one Zn atom on free-standing monolayer 1H-MoTe2 with one Te vacancy in the upper face, where it lands from above, in a periodic sheet of 62 atoms by HSE06+rVV10 on r2SCAN+rVV10 geometries => highest occupied molecular orbital (HOMO) energy with respect to the vacuum on the atom's side of the sheet -5.26 eV, LUMO energy referenced to vacuum at the atom-bearing face -4.06 eV
single Cd atom on freestanding 1T-PtS2 monolayer with two S vacancies at nearest sites on opposite faces, adatom at its adsorption site, supercell with 46 sheet atoms by HSE06+rVV10 on r2SCAN+rVV10 geometries => highest occupied molecular orbital (HOMO) energy with respect to the vacuum on the atom's side of the sheet -5.72 eV, LUMO energy referenced to vacuum at the atom-bearing face -4.75 eV